rev-vdW-DF2 predicts that Ga7AlTe3Se5 (P3m1) has a calculated band gap of 0.4 eV.
HSE predicts that rocksalt plutonium monobismuthide has a calculated band gap of 0.0 eV.
PBEsol+SOC predicts that Cu3NbTe4 (I-42m) has a calculated band gap of 0.0 eV.
LDA gives Ti2W7 (P-3m1, #164) (ε_[1-100] = +3.6%, uniaxial) a calculated band gap of 0.0 eV.